Computed values

LAK gives Pd3Ag (space group Pm-3m) (-1.5% biaxial strain in the (001) plane) (remark: doubtful) a mean Fermi velocity of 3.137 10⁵ m/s.

r2SCAN+SOC gives Y2PdAg (space group P4/mmm) (+1% biaxial strain in the (110) plane) (remark: doubtful) a mean Fermi velocity of 5.157 10⁵ m/s.

DFT-r2SCAN predicts that tetragonal LiHf (space group P4/nmm) (remark: doubtful) has a mean Fermi velocity of 3.739 10⁵ m/s.

AM05 predicts that cubic Ni3Ir (space group Pm-3m) (remark: doubtful) has a mean Fermi velocity of 2.407 10⁵ m/s.

DFT-PBEsol predicts that ScLa (space group P4/nmm) (remark: doubtful) has a mean Fermi velocity of 2.042 10⁵ m/s.

DFT-PBEsol gives cubic AlGaSc2 (space group Fm-3m) (remark: doubtful) a mean Fermi velocity of 3.522 10⁵ m/s.

DFT-r2SCAN predicts that orthorhombic CuNiYLa (space group Amm2) (remark: doubtful) has a mean Fermi velocity of 3.203 10⁵ m/s.

DFT-PBEsol predicts that InAl2 (space group I4/mmm) (remark: doubtful) has a mean Fermi velocity of 11.46 10⁵ m/s.

DFT-PBEsol predicts that tetragonal RhMnHf2 (space group P4/mmm) (+1.6% strain along [110], no Poisson relaxation) (remark: doubtful) has a mean Fermi velocity of 3.753 10⁵ m/s.

DFT (LDA) gives tetragonal CoRbSe2 (space group I-4m2) (remark: doubtful) a mean Fermi velocity of 3.177 10⁵ m/s.

r2SCAN+SOC gives tetragonal YLa2Mg (space group I-4m2) a mean Fermi velocity of 2.509 10⁵ m/s.

HSEsol gives trigonal SnInSb (space group P3m1) (in the unit cell of AuSnSb) (remark: doubtful) a mean Fermi velocity of 10.80 10⁵ m/s.